According to harmonic transition-state theory on rev-vdW-DF2, the reaction SiH4* → SiH3* + H* on Si-terminated tetragonal MoSi2(112) precovered with 12.1 O per nm² (1.24 nm² cell) (remark: this method missed its lab check on clean surfaces' barriers; the surface itself rearranges; the layer has a lower arrangement that the search missed; the barrier may be too high, as the path starts above the reactants' lowest state; the layer rearranges into a higher form than its reference, and a lower one may exist; may include a further rebuilding of the surface) has a log₁₀ of the forward rate constant k_f (s⁻¹) at 200 °C of -1.2, a log₁₀ of the forward rate constant k_f (s⁻¹) at 300 °C of 1.1, a log₁₀ of the forward rate constant k_f (s⁻¹) at 400 °C of 2.8 and a log10(k_rev/s⁻¹) at 300 °C, per site at unit coverages of 1.7.
At the harmonic transition-state theory on r2SCAN+rVV10//rev-vdW-DF2 level, loss of one Br atom from adsorbed CH3Br to the surface, forming CH3* and Br*, on Si-terminated Mo3Si(110) (remark: the same calculation in rev-vdW-DF2 missed its lab check on barriers) shows a log₁₀ of the forward rate constant k_f (s⁻¹) at 200 °C of 2.0, a log₁₀ of the forward rate constant k_f (s⁻¹) at 300 °C of 4.0, a log₁₀ of the forward rate constant k_f (s⁻¹) at 400 °C of 5.4, a log10(k_rev/s⁻¹) at 300 °C, per site at unit coverages of -8.0 and a log10 of the probability of reaction per surface impingement from the gas at 300 °C of -6.1.
At the harmonic transition-state theory on r2SCAN+rVV10//rev-vdW-DF2 level, the dissociation of adsorbed SiHF into adsorbed SiF and H on Rh(111) (remark: the same calculation in rev-vdW-DF2 missed its lab check on barriers; the saddle is mainly another motion than the bond's breaking; the slab's lower magnetic state isn't used) shows a log₁₀ of the forward rate constant k_f (s⁻¹) at 200 °C of 12.3, a log₁₀ of the forward rate constant k_f (s⁻¹) at 300 °C of 12.3, a log₁₀ of the forward rate constant k_f (s⁻¹) at 400 °C of 12.3 and a log10(k_rev/s⁻¹) at 300 °C, per site at unit coverages of 3.4.
At the harmonic transition-state theory on r2SCAN+rVV10//rev-vdW-DF2 level, the reaction Co(iPr-amd)2* → Co(CH3CH(CH3)NC(CH2)NCH(CH3)CH3)(iPr-amd)* + H* on Si-terminated CoSi2(111) precovered with 5.4 Cl per nm² (1.49 nm² cell, iPr-amd: N,N'-diisopropylacetamidinate) (remark: the same calculation in rev-vdW-DF2 missed its lab check on clean surfaces' barriers; includes a transfer of charge that depends on the cell, and is probably overstated; may be too fast, as any rise to the separated fragments isn't counted; may be bound too weakly, as this method favours another spin) shows a log₁₀ of the forward rate constant k_f (s⁻¹) at 200 °C of -1.3, a log₁₀ of the forward rate constant k_f (s⁻¹) at 300 °C of 1.0 and a log₁₀ of the forward rate constant k_f (s⁻¹) at 400 °C of 2.6.